## cubic lead hafnate, relaxed from Pmmm
LDA results
energy of formation: -2.92 eV per atom